How well do first-principles methods describe vacancy-ordered double perovskite Cs2GeCl6?

Density. Experiment gives 3.45 g/cm³ ((NH4)2PtCl6 type, single crystal). Calculations give 3.083 g/cm³ with DFT-PBE and 3.17 g/cm³ with DFT-HSE06.